- cubic InCu4Sb (space group F-43m, no. 216), Pb substitutional on Sb, 1 in 4: DFT (LDA) (remark: doubtful: it includes the strain energy of another functional's geometry) substitution energy E_sub 0.13 eV
- tetragonal CuPdHf2 (space group P4/mmm, no. 123): DFT-PBEsol lowest Γ-point phonon frequency excluding acoustic modes (imaginary reported as negative) 83.88 cm-1